Simulation summary

W₃N₈ (space group Cmmm), -1% isotropic strain within the (100) plane | SCAN | N(E) within ~0.4 eV of EF: 0.733 states/eV per atom
La₂CoIn₅Ga₅ (space group I-4m2), biaxially strained by +1% in the (100) plane, cell otherwise fixed | DFT-r2SCAN | N(E) within ~0.4 eV of EF: 0.310 states/eV per atom | strain-induced change in total energy: 1.656 meV/atom | avg. in-plane stress (+ = tension): 1.113 GPa
Ti3W3Ru7 (space group R3m) | BLYP | N(E) within ~0.4 eV of EF: 1.190 states/eV per atom
GaAlBAs₃ (space group P6₃mc) | DFT (LDA) | N(E) within ~0.4 eV of EF: 0.377 states/eV per atom
IrIn6Si2O8 (space group Fm-3m), on the lattice of IrIn6Ge2O8 | SCAN (remark: doubtful) | N(E) within ~0.4 eV of EF: 0.140 states/eV per atom
Ni₃AgN (space group Pm-3m) | DFT-r2SCAN | N(E) within ~0.4 eV of EF: 0.841 states/eV per atom
ordered SnS₁.₅Te₀.₂₅Se₀.₂₅ (space group Pm) | r²SCAN+rVV10 | N(E) within ~0.4 eV of EF: 0.099 states/eV per atom
W3Hf4MoSi8 (space group Pm) | DFT (LDA) | N(E) within ~0.4 eV of EF: 0.568 states/eV per atom